Within r²SCAN, NdNiAl (space group P-62m) is found to have a modulus of elasticity in shear of 37 GPa and an elastic modulus (E) of 98 GPa.

The (011) surface of CoNi3Ge4 (space group Pm) was studied in r²SCAN, where its surface formation energy equals 1.47 J/m^2.

Within the study of a defect (r2SCAN+rVV10, against HSE06's band edges), interstitial S in Bi3O2S3 (space group I4/mmm) is found to have an E_form (mid-gap Fermi level, growth conditions favoring the defect) of 1.73 eV and a midgap interstitial formation energy E_form relative to the elemental phase of 1.32 eV.

SnNiS (space group #198) was studied in r2SCAN+rVV10, where its crystal elongation from the Wulff construction equals 1, its flatness of the Wulff construction equals 1, its relative area of the most exposed facet family in the Wulff construction equals 30 %, its Wulff-averaged surface energy equals 1.079 J/m^2, its formation energy E_f of 5 nm NPs equals -0.323 eV atom⁻¹ and its Wulff crystal sphericity equals 0.97.

A neutral mercury-site vacancy (V_Hg) in AlHg2CuSe4 (space group #82) (mercury chemical potential at its upper limit) was studied in r2SCAN+rVV10, where its energy of formation equals 0.96 eV.

Within G0W0 from r2SCAN (with r2SCAN's spin-orbit coupling added), LiZnN (space group F-43m) is found to have a calculated smallest direct gap from G0W0 with spin-orbit coupling of 1.99 eV and a smallest vertical gap minus band gap by single-shot GW including spin-orbit effects of 0.00 eV.

Within PBEsol, LuRuB2 (space group Pnma) is found to have a formation enthalpy of -0.69 eV atom⁻¹.

Al8SiO14 (space group Pmc21) was studied in G0W0 from r2SCAN, where its calculated E_g (G0W0) equals 6.85 eV.

Within r²SCAN, MgSi12O24 (space group #1) (non-spin-polarized) is found to have a formation enthalpy of -2.87 eV atom⁻¹.

Al2FeO4 spinel(100) surface was studied in RPBE, where its RPBE ΔE_ads(*H) equals -0.25 eV.

Within r²SCAN, Ti3SnO8 (space group Cmmm) is found to have a STH binding energy of 0.20 eV and an energy of the self-trapped hole level above the valence band maximum of 1.07 eV.

Al47CrSc16(101) surface (space group #139) was studied in r²SCAN, where its surface formation energy equals 1.38 J/m^2.